Simulation summary

1. low-density non-crystalline InGaZnO$_{4}$ (mass density 4.75 g/cm³), Ga atom (neighbours O at 1.81, 1.83, 1.94 and 1.97 Å; nearest metal Zn at 2.87 Å), pristine, quenched model 7: r2SCAN (remark: not checked against measurements; a learned potential made the glass) initial-state ΔBE(Ga 1s) vs. the Ga mean in the defect-free film 0.36 eV